DFT results

Compound; Space group; System; Theory; Remark; Work function [eV]
BaGeAs; P-6m2; (11-20) surface, 4.6 Å film; DFT (r2SCAN); doubtful; 3.07
tetragonal Hf-Pd-Cu compound HfPd2Cu; I4/mmm, No. 139; (1 0 0) surface, 5.9 Å thick; r2SCAN+SOC; -; 4.30
tetragonal Cl2O2Os; I4/mmm, No. 139; 2D slab, layer count 1; DFT (LDA); doubtful; 7.13
orthorhombic Mg-Sc-Ni compound MgScNi; Cmcm, No. 63; (0 0 1) surface, 3.8 Å thick; hybrid DFT (HSE06); -; 3.51
Ca2In2Bi3; -; (001) film, about 10 Å thick ({0001} on the underlying hexagonal axes); hybrid DFT (HSE06); -; 4.05
Ir-Cu-Zn-Ga compound IrCuZnGa; -; slab cut parallel to the (100) plane, slab thickness of about 10 Å; HSEsol; -; 4.56
BaMg5Pt2; Immm; (100) surface, 10.8 Å film; GAM; -; 3.22
hexagonal V4InAlC2 (vanadium indium aluminum carbide); P-6m2, No. 187; (11-20) surface, 4.4 Å thick; DFT (r2SCAN); -; 4.22